ThCaB₄C₄ in P4/m was studied in GGA-PBEsol, where its energy of formation equals -0.40 eV per atom.
Within r²SCAN+rVV10, TlCl3 in C2/m is found to have an energy of formation of -0.94 eV per atom. In experiments on TlCl3 (C2/m), the formation enthalpy is -315.1 kJ/mol, or -0.8164 eV/atom (monoclinic, 298 K).
SrGeB₂O₆ in P1 was studied in r²SCAN, where its energy of formation equals -2.55 eV per atom.
Within HSE, delafossite InAgO₂ is found to have an energy of formation of -1.07 eV per atom.
Within GGA-PBEsol, Pt₂Na₅H₆Cl in I4̄m2 is found to have an energy of formation of -0.54 eV per atom.
Within r²SCAN+rVV10, CaAgBr3 in R3c is found to have an energy of formation of -1.53 eV per atom.
Within r²SCAN+rVV10, InGaSe₂ (indium gallium selenide) in R3m is found to have an energy of formation of -0.64 eV per atom.
Within r²SCAN, ZrSiO in P4/nmm is found to have an energy of formation of -1.94 eV per atom.
Ga3Si5P2 in R-3m was studied in r²SCAN, where its energy of formation equals -0.18 eV per atom.
InCN₂ in R3̄m was studied in r²SCAN, where its energy of formation equals 0.18 eV per atom.
LuSc₂Tc intermetallic in P4/mmm was studied in r²SCAN+rVV10, where its energy of formation equals -0.07 eV per atom.
HfZrTc₄ intermetallic in F4̄3m was studied in r²SCAN, where its energy of formation equals -0.34 eV per atom.
Within r²SCAN, Hf₄Nb₅H₇ (hafnium niobium hydride) in I4mm is found to have an energy of formation of -0.26 eV per atom.
Ag₃GeS₃Cl in P2₁ was studied in r²SCAN+rVV10, where its energy of formation equals -0.36 eV per atom.
Within r²SCAN, VMnGe in Pnma is found to have an energy of formation of -0.27 eV per atom.
h-RuZrAs was studied in r²SCAN, where its energy of formation equals -0.94 eV per atom.